Calculated properties

We ran r2SCAN+rVV10 on the reaction MoF6 → MoF5* + F* at a full inhibitor layer of ethanol (bound by EtOH + OH* → C2H5O* + H2O; 5.4 per nm²), less one molecule per cell, on non-crystalline Al₂O₃ with 7.2 surface OH groups per square nanometer (surface cell area 1.11 nm²) (remark: one patch of a glass that a learned potential made; the slab has a lower form) and found that its transition-state Bader charge of the reacting O atom is -1.36 e, its transition-state Bader charge of the reacting Al atom is 2.60 e, its transition-state Bader charge of the reacting Mo atom is 3.10 e and its transition-state Bader charge of the reacting F atom is -0.86 e.
We ran RPBE ΔSCF on r2SCAN+rVV10 geometries on a Cl atom (bonded to Zr; one of 2 alike) of intact adsorbed ZrCl4 on pristine aluminum (111) substrate (surface coverage 0.91 nm⁻²) (remark: its lab check passed, but had no case like this) and found that its binding energy Eb of the chlorine 2p3/2 level with respect to the Fermi energy after calibration to one experimental line is 198.30 eV.
When gaseous HfCp2(NH2)2 (name: diamidobis(cyclopentadienyl)hafnium) is calculated with r2SCAN-D4//ωB97X-D3(BJ) (remark: not checked against measurements; more diffuse functions might bind the anion more; the ion is at best metastable), the adiabatic EA is -0.57 eV and the anion vertical electron detachment energy (VEDE) is 0.22 eV.
When an O atom (bonded to 1 In and 3 Zn; 3.41 Å from the defect) at an O vacancy holding two H (charge +2; as one H on metal and a hydroxyl; the missing O was bonded to 2 In, 1 Ga and 1 Zn; nearest metals In at 2.0 Å, Zn at 2.1 Å, Ga at 2.3 Å, In at 2.8 Å and Zn at 3.2 Å) in InGaZnO₄ in the amorphous state is calculated with LAK on r2SCAN geometries (remark: such values missed their lab check; a learned potential made the glass), the ¹⁷O quadrupole coupling constant (C_Q) is 3.50 MHz.
We ran transition-state theory on rev-vdW-DF2//r2SCAN+rVV10 on the reaction Hf(MeCp)2Me(OMe) → Hf(MeCp)2(OMe)* + Me* (Hf(MeCp)2Me(OMe) = methoxo(methyl)bis(methylcyclopentadienyl)hafnium) at a full inhibitor layer of butanethiol (bound by BuSH → C4H9S* + ½ H2; 5.7 per nm²), less one molecule per cell, on clean (0001) surface of ruthenium (1.57 nm² supercell, gas pressure 10 Pa) (remark: not checked against measurements; from a constrained structure, not a true saddle; with estimated vibrations) and found that its log k (base 10, k in s⁻¹) for the surface reaction from the adsorbed state at 250 °C is -14.9.
We ran rev-vdW-DF2//r2SCAN+rVV10 on tetrakis(dimethylamido)hafnium adsorbed on a full inhibitor layer of thiophene (bound by thiophene → C4H4S*; 2.7 per nm²), less one molecule per cell, on clean (110) surface of tungsten (surface cell area 1.48 nm²) (remark: not checked against measurements) and found that its non-dissociative adsorption energy (negative if bound) is -0.94 eV.
When the third transition state in the aqueous cleavage of the Si-O bond of SiF2-O in the ring SiF2O(SiH2O)4 (a cluster model of SiO2) by acid hydrolysis with H3O⁺ (3 further explicit waters, etchant at 1 mol/L, associative path; at this point: H transfer) is calculated with B3LYP-D4/C-PCM, the d(Si–O) for the bond to the leaving group is 1.894 Å and the modulus of the imaginary frequency ωi is 299 cm-1.
When HCHO_ads → HCO_ads + H_ads on silicon-terminated CoSi₂(111) is calculated with r2SCAN+rVV10//rev-vdW-DF2 (remark: not checked against measurements), the ΔrE for separately adsorbed species is -0.14 eV.